Simulation summary

gaseous Sc(NH2), name: amidoscandium by CCSD(T)//ωB97X-D3(BJ) (remark: not checked against measurements; spin-contaminated; not a one-electron transition, so may not be a spectrum's first strong band) => vertical ionization energy 6.48 eV
gaseous WO2(NMe2)2, name: bis(dimethylamido)dioxotungsten by ωB97M-V//ωB97X-D3(BJ) (remark: not checked against measurements) => vertical ionization energy 8.44 eV, adiabatic ionization energy 8.22 eV, adiabatic electron affinity 0.63 eV, anion vertical detachment energy 1.74 eV
gaseous Rh(CO)3(NO), name: tricarbonyl(nitrosyl)rhodium by PBE0-D3(BJ)//ωB97X-D3(BJ) (remark: not checked against measurements; the double hybrid and the other functionals disagree) => vertical ionization energy 8.85 eV, adiabatic electron affinity 1.63 eV
gaseous c-C2H4O, name: ethylene oxide by ωB97M-V//ωB97X-D3(BJ) => vertical ionization energy 10.62 eV, adiabatic ionization energy 10.41 eV
gaseous GaMe2(PH3), name: dimethyl(phosphine)gallium by r2SCAN-D4//ωB97X-D3(BJ) (remark: not checked against measurements) => vertical ionization energy 6.20 eV, adiabatic ionization energy 5.34 eV, vertical electron affinity 0.25 eV, adiabatic electron affinity 0.68 eV, anion vertical detachment energy 1.19 eV
gaseous RhCp(PH3), name: (cyclopentadienyl)(phosphine)rhodium by B2GP-PLYP-D3(BJ)//ωB97X-D3(BJ) (remark: not checked against measurements; a ground state's spin is unsure) => vertical ionization energy 6.35 eV, adiabatic ionization energy 5.99 eV, vertical electron affinity 0.92 eV, adiabatic electron affinity 1.19 eV
gaseous TiCpBr3, name: tribromo(cyclopentadienyl)titanium by B2GP-PLYP-D3(BJ)//ωB97X-D3(BJ) (remark: not checked against measurements) => vertical ionization energy 9.20 eV, adiabatic ionization energy 9.24 eV, vertical electron affinity 1.54 eV, adiabatic electron affinity 1.99 eV, anion vertical detachment energy 2.21 eV
gaseous Ru(O2CH), name: (formato)ruthenium by CCSD(T)//ωB97X-D3(BJ) (remark: not checked against measurements) => vertical ionization energy 8.13 eV, adiabatic ionization energy 7.79 eV, adiabatic electron affinity 1.20 eV